SrPd5(10-10) [P6/mmm] on a Si3Ge(210) [P-4m2] [diamond structure (310)] substrate was studied in r2SCAN+rVV10, where its shortest nearest-neighbour distance across the interface equals 2.28 angstrom and its interface dipole equals 0.334 eV.

YSe(100) [Fm-3m] on an AlAs(110) [F-43m] substrate, coincidence cell 2 was studied in r2SCAN+rVV10 (remark: this method failed a lab check: work of separation), where its work of separation per unit area equals 0.912 J m-2.